Calculated properties

Compound	Space group	Case	Method	Remark	Result
zincite (zinc monoxide)	-	Na at an interstitial site, +1 charge state, 1 × 10²⁰ defects per cm³, excluding phonon scattering by free carriers	PBEsol (partly with r2SCAN force constants) + T-matrix and Boltzmann transport	the same calculation in r2SCAN missed its lab check on dopants that give free carriers; the defect's scattering is probably a little low	lattice thermal conductivity perpendicular to the c axis at 300 K 31.6 W/(m·K); c-axis lattice thermal conductivity κL at 300 K 35.2 W/(m·K)
tetragonal hafnium(IV) silicate (HfSiO4)	I41/amd	Ni on the Hf site, charge -2, S = 1, approximately C2v symmetry	PBEsol on HSE06 geometries	-	spin population summed over all Hf atoms 0.01 electrons; spin population summed over all Ni atoms 1.66 electrons; spin population summed over all O atoms 0.33 electrons; spin population summed over all Si atoms 0.01 electrons
anosovite-type tritantalum pentanitride	-	P on the N site, 8f Wyckoff site, 4 Ta neighbours, mean distance 2.12 Å	DD-RSH-CAM	-	d_min(P–N), q = +2 1.75 angstrom; off-center distance of the P dopant, charge state +2 2.23 angstrom
gaseous BBr3(NHMe2)⁻	-	doublet, in loosely held pieces, anion of: tribromo(dimethylamine)boron	ωB97X-D3(BJ)	-	closest B-Br distance 1.980 angstrom; B-N internuclear distance 1.565 angstrom
hydroxylated (-111) face of monoclinic-phase HfO2 bearing 2.3 terminal and 2.3 bridging OH groups per square nanometer	-	surface Hf atom (bonded to 6 O, and to O of the adsorbate; 1.6 Å below the adsorbate-free surface's top heavy atom) beside the adsorbed product of the step O-H* + O-AlMe(OiPr)* → (O)2Al(OiPr)* + CH4 (earlier: AlMe2(OiPr) monomer binds at O-H and loses Me as CH4), 0.76 nm⁻² coverage	HSE06 ΔSCF on r2SCAN+rVV10 geometries	its lab check passed, but had no case like this; the product may have lower forms; less sure for a transition metal in a compound	Hf 4f7/2 binding energy shift relative to the substrate peak 0.29 eV
reaction CH3COOH + SiF3(N(SiH3)2) → SiF3(OC(O)(CH3)) + SiH3(NHSiH3) in aqueous solution	-	purely implicit solvation in pure water, undissociated molecules at 1 M	LC-ωPBE-D3(BJ)/SMD//B3LYP-D4	checked against only a few measurements	Gibbs free energy of reaction at 25 °C 8.2 kJ mol⁻¹
F on O's site in amorphous InGaZnO4 of low density (5.24 g/cm³)	-	at an O site originally bonded to Ga at 1.86 Å, Ga at 1.88 Å, Zn at 2.04 Å	HSE06 hybrid DFT	a learned potential made the glass; not checked against measurements; one site in one model; a lower form exists	Fermi level, counted upwards from the conduction band minimum, at which the ion takes two electrons and parts into a neutral O vacancy and a distant ion (charge +1) 0.63 eV
tungsten(IV) selenide (WSe2)	-	PKA on the Se sublattice, 2H polytype, coordination 3 to W, 168-atom box at 0 K, r2SCAN+rVV10-relaxed lattice, recoil direction about 3° from [11-20], 47° away from a neighbour bond, impact parameter 0.2 Å relative to the Se atom 3.3 Å ahead, single 29.7 eV recoil trajectory	PBEsol on r2SCAN geometries	not checked against measurements	max. PE over trajectory frames (perfect lattice taken as zero) 21.77 eV
β-Si3N4(0001) (NH2: 6.0/nm², NH: 6.0/nm²)	-	reaction N-SiH(NMe2)2* + NH2 → N-SiH(NMe2)(NMeCH2)* + NH3 (hydrogen abstraction by a radical; following N-H* + SiH(NMe2)3 → N-SiH(NMe2)2* + HNMe2; the grafted Si is bonded to one NH of the surface), simulation cell of area 1.50 nm²	HSE06-D3(BJ)//r2SCAN+rVV10	-	theoretical HOMO–LUMO gap of the thin slab before reaction (including surface states) 4.16 eV; ε_HOMO of the starting slab relative to the vacuum level -5.01 eV; slab LUMO energy relative to vacuum before the reaction step -0.84 eV; theoretical band gap of the thin slab at the transition state (surface states included) 2.41 eV; theoretical final-state band gap Eg of the thin slab (with surface states, without any gas-phase product) 2.72 eV; highest occupied orbital energy E_HOMO of the reacted slab (vacuum level at zero, any gaseous product desorbed) -3.66 eV
cubic aluminum monophosphide (AlP)	F-43m	fully relaxed (111)[11-2] shear deformation	r2SCAN meta-GGA	-	Al-P bond length (most elongated bond of this type) under a shear strain of 38.5% 2.438 angstrom; Al-P bond length (most elongated bond of this type) under a shear strain of 42% 2.446 angstrom; Al-P bond length (most elongated bond of this type) under a shear strain of 45.5% 2.454 angstrom; Al-P bond length (most elongated bond of this type) under a shear strain of 49% 2.459 angstrom
alpha-quartz GeO2	P3121	Au on Ge's site	r2SCAN with HSE06 band edges	a further charge may be stable	lowest stable charge state -3 e
triply charged cation [Cu(NH3)2(H2O)4]³⁺ in water	-	octahedral coordination, spin triplet	B3LYP-D4/C-PCM with no outer waters	-	length of the Cu–ammine bond 2.027 angstrom; min. Cu–water bond length 2.012 angstrom; length of the longest copper–water bond 2.058 angstrom
4H-carborundum	-	pair made of P on the C site and a C vacancy defect, hexagonal and quasi-cubic C sites, net spin 1 μB at charge +2 and 0 μB at charge +1, metastable configuration at charge +2	HSE06 + one-dimensional multiphonon theory	such values missed their lab check badly, and real capture can be far faster	hole trapping cross-section at 300 K, direct multiphonon mechanism, trap charge +1 before capture 1.7e-17 cm²; hole trapping cross-section at 150 K, direct multiphonon mechanism, trap charge +1 before capture 2.3e-18 cm²; hole trapping cross-section at 450 K, direct multiphonon mechanism, trap charge +1 before capture 4.8e-17 cm²; direct multiphonon rate coefficient for hole capture at T = 300 K into the defect with initial charge q = +1 1.6e-10 cm³/s; thermal activation energy of σp near 300 K, hole capture by the defect in charge state +1 0.07 eV
baddeleyite (zirconium(IV) oxide)	-	pair made of La on the Zr site and Sc on the Zr site, charge -1, spin 1/2, about C1 symmetry, nucleus: Zr with 7 O at 2.03 to 2.35 Å, 3.84 Å from the atom with the most spin	DD-PBE0 on HSE06 geometries	this charge is never the stable one	quadrupole interaction constant eQV_zz/h for zirconium-91 -24.5 MHz; local spin population from Voronoi analysis 0.003 electrons
monoclinic gallium sesquioxide	-	pair made of Ca on the Ga site and Fe on the Ga site, most stable geometry for each charge state	r2SCAN meta-GGA	not checked against measurements	(0/+) donor level above the valence band 0.53 eV; linear pressure coefficient of ε(+1/0) − E_VBM 20 meV/GPa; d(EC − ET)/dp, +1/0 level 25 meV/GPa
Mn substituting for Ni at the Σ5 (210)[001] symmetric tilt grain boundary in CsCl-type NiAl	-	5.45 solute atoms per nm²	r2SCAN meta-GGA	the solute changed the boundary's structure	shortest Mn-Ni contact 2.51 angstrom; shortest Mn-Al contact 2.60 angstrom; smallest distance between two Mn atoms 2.86 angstrom; Bader charge of the Mn solute -0.05 e; additional expansion perpendicular to the boundary plane vs. the clean boundary 0.32 angstrom; moment on the Mn solute atom 3.50 μ_B